Simulation summary

At the r2SCAN on r2SCAN+rVV10 geometries level, a surface Ge atom (bonded to 3 Ge, and to N of the adsorbate; 0.4 Å below the adsorbate-free surface's top heavy atom) beside the adsorbed product of the step SiH2(NEt2)2 → SiH2(NEt2)* + NEt2* on clean Ge(100)-p(2×2) surface with asymmetric dimers (surface coverage 0.78 nm⁻²) (remark: the product may have lower forms) shows a Bader charge of Ge (ground state) of 0.56 e and a Bader charge of Ge (with the core hole, counting its charge) of 0.32 e.
At the harmonic transition-state theory on rev-vdW-DF2 level, dissociation of adsorbed CH2C(CH2)NH into CH2C(CH2)N* and H* on Al-terminated NiAl(100) (remark: this method missed its lab check on barriers) shows a log10 of the forward rate constant in s⁻¹ (200 °C) of 1.8, a log10 of the forward rate constant in s⁻¹ (300 °C) of 3.8, a log10 of the forward rate constant in s⁻¹ (400 °C) of 5.2 and a log10 of the backward rate constant in s⁻¹ (300 °C, per site at unit coverages) of -3.1.
According to G0W0 from r2SCAN + r2SCAN+rVV10 relaxation energies, palladium on the gallium site in ordered Ga0.5Al0.5Sb (space group P-4m2, tetragonal) (chemically ordered alloy) (remark: spin-orbit coupling matters here, and is left out; less sure for a partly filled d or f shell; a charge may not be stable; a lower state may be missing; not converged with the cell's size; not checked against measurements) has a transition level above valence band (-1/-2) of 0.93 eV.
At the DFT-HSE06 level, substitutional Hf on the Si site near the interface of orthorhombic Hf0.5Zr0.5O2(100) on amorphous SiO2 (at a depth of 1.0 Å in amorphous SiO2 from interface 2, 5-fold coordinated by O) (remark: one site in one model; a metastable level; involves a charge at which the stack's own anions bond to each other; this method missed its lab check; includes rebonding) shows a mass-weighted displacement ΔQ between the charge states (+2/+1) of 9.9 amu^½ Å.
According to PW6B95-D3(BJ)//ωB97X-D3(BJ), the gas-phase reaction Ni(tmeda)Cl2 + Cl → Ni(CH3N(CH3)CH2CHN(CH3)CH3)Cl2 + HCl (tmeda: tetramethylethylenediamine) (remark: the same calculation in ωB97M-V missed its lab check on activation energies; spin-contaminated; part of the path wasn't followed, so the barrier may be higher) has an activation enthalpy at 298 K (from separated reactants, doublet path) of -48.3 kJ/mol.
At the rev-vdW-DF2 level, CH3OH* → CH2OH* + H* on Rh(211) precovered with 1.7 hfac nm⁻² (1.78 nm² cell, hfac: hexafluoroacetylacetonate) (remark: this method missed its lab check on clean surfaces' barriers; the layer has a lower arrangement that the search missed; the layer rearranges into a higher form than its reference, and a lower one may exist; the search may have missed a lower arrangement of the layer) shows an activation barrier from the adsorbed reactant of 0.56 eV and a reverse activation barrier from the separately adsorbed products of 0.64 eV.
According to r2SCAN+rVV10 with HSE06 band edges, boron on the molybdenum site in molybdite (molybdic oxide) (chemical potentials referenced to the elemental phases) (remark: not checked against measurements) has a formation energy with Fermi level in mid gap of 3.91 eV and a most stable charge with Fermi level in mid gap of 1 e.
At the r2SCAN with half a core hole level, the O atom (of those within 4 Å) whose 1s level changes most at an O vacancy (charge +2) in amorphous In-Ga-Zn-O (In:Ga:Zn = 2:1:2) (remark: such values missed their lab check; a learned potential made the glass; some sites include a lasting rearrangement of the glass) shows an onset of the O K-edge absorption (where the cross-section reaches 0.25 Mb, with 1 eV broadening, calibrated to ZnO's measured peak, mean over 31 sites) of 531.56 eV, an onset of the O K-edge absorption (where the cross-section reaches 0.25 Mb, with 1 eV broadening, calibrated to ZnO's measured peak, lowest of 31 sites) of 530.07 eV, an onset of the O K-edge absorption (where the cross-section reaches 0.25 Mb, with 1 eV broadening, calibrated to ZnO's measured peak, highest of 31 sites) of 532.50 eV, a scatter (1σ) of the onset of the O K-edge absorption (over 31 sites) of 0.55 eV, an onset of the O K-edge absorption (where the cross-section reaches 0.25 Mb, with 1 eV broadening, calibrated to ZnO's measured peak, mean over the 3 sites where it's bonded to 2 In and 1 Ga) of 531.36 eV and an onset of the O K-edge absorption (where the cross-section reaches 0.25 Mb, with 1 eV broadening, calibrated to ZnO's measured peak, mean over the 5 sites where it's bonded to 2 In, 1 Ga and 1 Zn) of 531.78 eV.